* clean Mo(110), reaction [C6H5O]* + MoCl5 → Cl* + [C6H5O]MoCl4* at a full inhibitor layer of phenol (bound by phenol → C6H5O* + ½ H2; 2.6 per nm²), 1.54 nm² supercell: r2SCAN+rVV10 TS bond length of the reacting Mo–O pair 2.25 angstrom, transition-state Mo-Cl distance of the reacting pairs, shorter of the two 2.54 angstrom, larger reactive Mo-Cl separation at the transition state 3.05 angstrom
* a-Al₂O₃ with an OH site density of 7.2 sites/nm², reaction Mo(MeCp)(CO)2(NO) → Mo(MeCp)(CO)(NO)* + CO (Mo(MeCp)(CO)2(NO) = dicarbonyl(methylcyclopentadienyl)(nitrosyl)molybdenum) at a full inhibitor layer of acetylacetone (enol) (bound by Hacac + OH* → C5H7O2* + H2O; 3.6 per nm²), 1.11 nm² supercell: r2SCAN+rVV10 (remark: a surface atom is drawn up, over an unknown barrier; an unconfirmed saddle; one patch of a glass that a learned potential made; the slab has a lower form) TS bond length of the reacting Mo–O pair 2.24 angstrom, TS bond length of the reacting Mo–C pair 2.50 angstrom
* a-SiO₂ with an OH site density of 4.1 sites/nm², reaction Mo(CO)6 → Mo(CO)5* + CO at a full inhibitor layer of butyl(dimethylamino)dimethylsilane (bound by SiMe2(nBu)(NMe2) + H* → SiC6H15* + C2H7N; 2.1 per nm²), less one molecule per cell,, 1.45 nm² supercell: r2SCAN+rVV10 (remark: one patch of a glass that a learned potential made; the slab has a lower form) TS bond length of the reacting Mo–O pair 2.74 angstrom, TS bond length of the reacting Mo–C pair 2.92 angstrom
* clean W(110), reaction [CH2O]* + Mo(NtBu)2(NMe2)2 → NMe2* + [CH2O]Mo(NtBu)2(NMe2)* (Mo(NtBu)2(NMe2)2 = bis(tert-butylimido)bis(dimethylamido)molybdenum) at a full inhibitor layer of trimethoxy(propyl)silane (bound by Si(nPr)(OMe)3 → SiC5H13O2* + CH2O* + ½ H2; 2.0 per nm²), less one molecule per cell,, 1.48 nm² supercell: r2SCAN+rVV10 (remark: an unconfirmed saddle; the reference layer relaxed to a lower form) TS bond length of the reacting Mo–O pair 2.10 angstrom, TS bond length of the reacting Mo–N pair 3.00 angstrom, TS bond length of the reacting N–W pair 2.12 angstrom